At the r²SCAN+rVV10 level, a freestanding Hf₀.₅Zr₀.₅O₂ membrane with (100) faces and 6 cation layers, derived from the antipolar orthorhombic Pbca polymorph (1×2 periodicity, adsorbate-free, plane-by-plane Hf/Zr alternation, hkl relative to a 10.0 × 5.2 × 5.1 Å cell) (remark: not checked against measurements) shows a surface stress σ_s parallel to the 5.06 Å side of the cell (+ tensile, − compressive) of -2.40 N/m, a surface stress f_⊥ (perpendicular to the 5.06 Å cell edge, positive for tension) of 0.69 N/m and an absolute value of the shear surface stress τ_xy with x parallel to the 5.06 Å lattice vector of 0.01 N/m.
According to r²SCAN+rVV10, a freestanding (001)-oriented ZrO₂ thin film 6 cation layers thick, cut from the ferroelectric orthorhombic Pca2_1 phase (polarization along c, 1 F⁻ adsorbed on the positive surface and 1 O replaced by F on the negative surface per 27 Å² cell) (remark: not checked against measurements) has a surface stress σ_s parallel to the 5.06 Å side of the cell (+ tensile, − compressive) of 1.91 N/m, a surface stress f_⊥ (perpendicular to the 5.06 Å cell edge, positive for tension) of -0.43 N/m and an absolute value of the shear surface stress τ_xy with x parallel to the 5.06 Å lattice vector of 2.33 N/m.